DFT results

| crystal | system | functional | remark | Bader charge on the attacked Na atom [e] | leaving O Bader charge [e] | partial charge (Bader) on the molecule's O [e] | AIM charge on the hydrogen atom being transferred [e] |
|---|---|---|---|---|---|---|---|
| Na2Si2O5 glass | reaction Na-O + H2O → Na-OH + H-O of one molecule with one Na-O bond, at one 2.33 Å bond picked as typical, with the attacked Na bonded to 5 O, and the leaving O to 1 Si and 3 Na at angles of 94°, 101° and 113° to the bond, with the molecule beside it, before it reacts | r2SCAN+rVV10 | a learned potential made the glass; other bonds change too | 0.87 | -1.61 | -1.34 | 0.62 |